DFT results

crystal	system	method	remark	core-level Cl 2p3/2 binding-energy shift relative to Cl bonded to Ta in gaseous TaCl5, a mean over 5 such atoms [eV]	ΔBE_final(Cl 2p3/2) vs. Cl bonded to Ta in gas-phase TaCl5, averaged over 5 atoms of this kind [eV]
clean Si(100)-p(2×2) surface with asymmetric dimers	Cl atom (in Cl4Ta; bonded to Ta; one of 3 alike) of reacted TaCl5 (split into Cl4Ta (on Si) and Cl (on Si)), adsorbate coverage of 0.85 per nm²	r2SCAN ΔSCF on r2SCAN+rVV10 geometries	not checked against measurements; other products may be lower; less sure, as electrons probably drifted into a level that the hole pulls down	-1.83	-1.97